1. zinc-blende ZnS, Al–Na defect pair (Al_{Zn}–Na_{Zn}), charge 0, atom: S with 1 Al at 2.22 Å, 2 Zn at 2.34 Å and 1 Na at 2.58 Å, 2.2 Å from the defect: HSE06 ΔSCF on r2SCAN geometries (remark: such values missed their lab check, which had only other elements) S 2p BE shift vs. pristine crystal -0.05 eV
2. baddeleyite-type HfO2, S–Sr defect pair (S_{O}–Sr_{Hf}), charge +2, on the O site with 3 Hf at 2.04 to 2.14 Å, atom: S with 2 O at 1.65 to 1.66 Å, 4 Hf at 2.47 to 3.28 Å and 1 Sr at 3.00 Å, part of the defect: HSE06 ΔSCF on r2SCAN geometries (remark: such values missed their lab check, which had only other elements) S 2p core-level binding energy shift relative to substitutional S on the O site in charge state 0 5.20 eV